{"compound": "BaNiCu2", "space_group": "R3m", "system": "(11-20) surface, 4.2 Å film", "method": "r2SCAN meta-GGA", "⟨d_NN⟩ [Å]": 2.457, "z_max − z_min of the slab's atomic positions [Å]": 2.525, "minimum interatomic distance [Å]": 2.305}
{"compound": "tetragonal BaPdSi3", "space_group": "#107", "system": "Bi_Si (5-fold site), 1 in 15", "method": "r2SCAN meta-GGA", "N(E) within ~0.4 eV of E_F [states/eV per atom]": 0.320}
{"compound": "orthorhombic GdVO3", "space_group": "#62", "system": "(100) face, 8.4 Å film", "method": "r2SCAN meta-GGA", "remark": "not the ground state", "calculated energy gap [eV]": 0.18}
{"compound": "tetragonal Sr6MgAg", "space_group": "#139", "method": "DFT (PBEsol)", "remark": "without LO-TO splitting", "highest optical phonon frequency at Γ [cm^-1]": 176}
{"compound": "rhombohedral SrNiCu2", "space_group": "#160", "system": "(11-20) face, 10.3 Å film", "method": "HSE06 hybrid DFT", "N(E) within ~0.2 eV of E_F [states/eV per atom]": 0.369}
{"compound": "In2Au2Sn3", "space_group": "I4mm", "system": "Hg substituting for In (12-fold site), 1 in 10", "method": "DFT (PBEsol)", "ΔE_sub [eV]": 0.03}
{"compound": "tetragonal TaFe2Pt", "space_group": "#119", "system": "(100) face, 3.7 Å film", "method": "DFT (PBEsol)", "surface energy per unit area [J m⁻²]": 2.90}
{"compound": "cubic TiCr2", "space_group": "#227", "method": "optB88-vdW", "N(E) within ~0.4 eV of E_F [states/eV per atom]": 0.724}